HSE06+D3(BJ) predicts that monoclinic C18H8N4O2 in No. 14 (at 2 GPa) has a calculated band gap of 2.37 eV.
r²SCAN gives tetragonal hafnium germanate in No. 88 a median of the energy distribution of optical transitions of 10.15 eV.
PBEsol+D3(BJ)+U predicts that triclinic Cu2GaAlS4 in No. 1 (remark: doubtful: it includes the strain energy of another functional's geometry) has a ΔE vs. I-42m order of 42.78 meV per atom.
GFN1-xTB (tight binding) predicts that monoclinic W3SSe5 in No. 8 (remark: doubtful: it relaxed to a cell whose proportions differ from the given one's by over 8%) has a calculated band gap of 0.00 eV.